isolated neutral Cl–K atom pair, collision: head-on, energy: CM frame, electronic state: lowest found; scalar-relativistic MP2 (remark: not checked against measurements); distance of closest approach (at 1 eV): 1.852 Å; distance of closest approach (at 3 eV): 1.768 Å; distance of closest approach (at 10 eV): 1.575 Å; distance of closest approach (at 30 eV): 1.284 Å; distance of closest approach (at 100 eV): 0.968 Å; distance of closest approach (at 300 eV): 0.710 Å
InGaZnO4 (P2/m), W on In's site next to interstitial O, with its cations ordered, in its lowest form at each charge; DD-r²SCAN (remark: not checked against measurements); transition level above valence band (+3/+1): 1.94 eV; pressure coefficient of the transition level's height above the valence band (+3/+1): -19 meV/GPa; pressure coefficient of the transition level's depth below the conduction band (+3/+1): 42 meV/GPa
zinc-blende AlAs, Fe-for-Al substitution, neutral defect with 5 unpaired electrons, concentration 1 × 10²⁰ cm⁻³, T = 300 K, RTA; r²SCAN + T-matrix and Boltzmann transport (remark: this method missed its lab check; leaves out scattering by the defect's spin or reorientation); phonon frequency (below which 50% of the heat is carried): 1.9 THz; phonon mean free path (below which 50% of the heat is carried): 300 nm
H-capped 4H-SiC(000-1), reaction SiH3(g) + H* → SiH4(g) (abstraction by a radical) at a surface C atom, simulation cell of area 0.98 nm²; HSE06-D3(BJ)//r²SCAN+rVV10 (remark: r2SCAN+rVV10 missed its lab check on barriers); activation barrier (from the adsorbed state): 0.57 eV; transition-state energy (relative to the separated reactants): 0.31 eV; reverse barrier (from the adsorbed products): 0.07 eV; overall barrier (largest rise from any state to a later one, desorption included): 0.74 eV